{"formula": "Y5PdS4", "sg": "C2/m", "xc": "DFT (r2SCAN)", "interband ε2 (3 eV)": 3.5, "interband ε2 (5 eV)": 5.4}
{"formula": "VNiPt2", "sg": "Pmmn", "xc": "DFT (r2SCAN)", "interband ε2 (3 eV)": 20, "interband ε2 (5 eV)": 8.1}
{"formula": "BaAuZn2Al", "sg": "I4mm", "xc": "DFT (r2SCAN)", "interband ε2 (3 eV)": 5.9, "interband ε2 (5 eV)": 5.1}
{"formula": "Zr3Al5", "sg": "Pmmm", "xc": "DFT (r2SCAN)", "interband ε2 (0.5 eV)": 51, "interband ε2 (0.75 eV)": 34, "interband ε2 (1 eV)": 28, "interband ε2 (1.25 eV)": 23, "interband ε2 (1.5 eV)": 24, "interband ε2 (2 eV)": 20}
{"formula": "Ca2Cu2Al3", "sg": "C2/m", "xc": "DFT (r2SCAN)", "interband ε2 (3 eV)": 9.5, "interband ε2 (5 eV)": 5.2}
{"formula": "MgRh2Ga3", "sg": "Cmmm", "xc": "DFT (r2SCAN)", "interband ε2 (0.5 eV)": 51, "interband ε2 (0.75 eV)": 19, "interband ε2 (1 eV)": 12, "interband ε2 (1.25 eV)": 8.6, "interband ε2 (1.5 eV)": 8.9, "interband ε2 (2 eV)": 6.3}
{"formula": "TaIr4Al5", "sg": "P4/mmm", "xc": "DFT (r2SCAN)", "interband ε2 (3 eV)": 13, "interband ε2 (5 eV)": 8.9}
{"formula": "LaPt3Au2", "sg": "P6/mmm", "xc": "DFT (r2SCAN)", "interband ε2 (0.5 eV)": 36, "interband ε2 (0.75 eV)": 33, "interband ε2 (1 eV)": 35, "interband ε2 (1.25 eV)": 44, "interband ε2 (1.5 eV)": 31, "interband ε2 (2 eV)": 23}
{"formula": "Pd4Cu3Sn", "sg": "P4/mmm", "xc": "DFT (r2SCAN)", "interband ε2 (0.5 eV)": 49, "interband ε2 (0.75 eV)": 43, "interband ε2 (1 eV)": 33, "interband ε2 (1.25 eV)": 28, "interband ε2 (1.5 eV)": 23, "interband ε2 (2 eV)": 15}
{"formula": "Ho2Ni12P7", "sg": "P-6", "xc": "DFT (r2SCAN)", "interband ε2 (3 eV)": 11, "interband ε2 (5 eV)": 7.1}
{"formula": "LuPt2Si2", "sg": "I4/mmm", "xc": "DFT (r2SCAN)", "interband ε2 (0.5 eV)": 36, "interband ε2 (0.75 eV)": 39, "interband ε2 (1 eV)": 28, "interband ε2 (1.25 eV)": 23, "interband ε2 (1.5 eV)": 19, "interband ε2 (2 eV)": 13}
{"formula": "AuSbS", "sg": "P213", "xc": "DFT (r2SCAN)", "interband ε2 (0.5 eV)": 26, "interband ε2 (0.75 eV)": 25, "interband ε2 (1 eV)": 36, "interband ε2 (1.25 eV)": 25, "interband ε2 (1.5 eV)": 24, "interband ε2 (2 eV)": 11}